First-principles data

1. beta-cristobalite silica (I-42d): GGA-PBEsol C33 82.64 GPa, C44 21.31 GPa, Poisson's ratio ν_H in the Hill approximation 0.058, longitudinal wave velocity of the polycrystalline aggregate 5.305 km s⁻¹, speed of sound (shear waves, polycrystal) 3.634 km s⁻¹, θ_D from the mean sound velocity 476.1 K [experiment: SiO2 (amorphous): Poisson's ratio 0.17 (glass), longitudinal speed of sound 5.95 km/s (isotropic glass), transverse speed of sound 3764 m/s (293 K), Debye temperature 495 K (from elastic constants, low-temperature limit)]